Simulation summary

compound & space group & method & ω$_{p}$ [eV] & Fermi velocity v$_{F}$ (rms) [×10⁵ m/s] & ρ·λ [×10⁻¹⁶ Ω m²] & minimum unscreened plasma frequency [eV] & ω$_{p}$,max [eV] & figure of merit ρλ along the optimal transport axis [×10⁻¹⁶ Ω m²] \\
\hline
HfTi$_{2}$Te & Pnma & r2SCAN & 2.11 & 2.03 & 24.3 & 2.00 & 2.20 & 22.4 \\